First-principles data

r2SCAN+U gives gadolinium molybdenum oxide (Gd₂Mo₂O₇) (I4₁/a) a shear modulus of 89.5 GPa and a Young's modulus of 233 GPa.